gaseous MoO2EtCl, name: chloro(ethyl)dioxomolybdenum by r2SCAN-D4//ωB97X-D3(BJ) (remark: not checked against measurements) -> vertical ionisation energy (VIE) 10.28 eV, adiabatic ionization potential 9.65 eV, EA_v 1.24 eV, adiabatic electron affinity (AEA) 1.96 eV, VDE of the anion 2.33 eV
gaseous MoF4(NH2), name: amidotetrafluoromolybdenum by ωB97M-V//ωB97X-D3(BJ) (remark: not checked against measurements) -> vertical ionisation energy (VIE) 9.93 eV, adiabatic ionization potential 9.58 eV, EA_v 1.91 eV, adiabatic electron affinity (AEA) 2.59 eV, VDE of the anion 3.17 eV
gaseous CaI, name: calcium monoiodide by ωB97M-V//ωB97X-D3(BJ) (remark: not checked against measurements) -> vertical ionisation energy (VIE) 5.88 eV, adiabatic ionization potential 5.90 eV, adiabatic electron affinity (AEA) 1.38 eV
gaseous Nb(NH2)4, name: tetraamidoniobium by r2SCAN-D4//ωB97X-D3(BJ) (remark: not checked against measurements) -> vertical ionisation energy (VIE) 6.10 eV, adiabatic ionization potential 5.46 eV